{"compound": "rutile O2Ti", "system": "Pt_Ti, charge -1, spin 1/2, about D2h symmetry, nucleus: Ti with 6 O at 1.91 to 2.01 Å, 2.95 Å from the atom with the most spin, mean of 2 alike", "method": "r²SCAN on HSE06 geometries", "remark": "not checked against measurements", "⁴⁷Ti quadrupolar coupling constant [MHz]": 17.5}
{"compound": "antiferrodistortive O3SrTi", "system": "Cr_Ti, charge -1, spin 3/2, about C1 symmetry, nucleus: Ti with 6 O at 1.91 to 2.02 Å, 3.88 Å from the atom with the most spin, mean of 3 alike", "method": "DD-PBE0 on HSE06 geometries", "remark": "not checked against measurements; some of the distortion may be the host's own; its structure isn't quite that of the measured centre", "⁴⁷Ti quadrupolar coupling constant [MHz]": -6.54}
{"compound": "bixbyite In2O3", "space_group": "Ia-3", "system": "Ti on In's site next to interstitial O, charge +2, spin 1/2, on the In site with 6 O at a mean 2.19 Å, about C1 symmetry, nucleus: Ti with 7 O at 1.91 to 2.13 Å, part of the defect, 2.13 Å from the atom with the most spin", "method": "HSE", "remark": "not checked against measurements", "⁴⁷Ti quadrupolar coupling constant [MHz]": 24.5, "η": 0.55}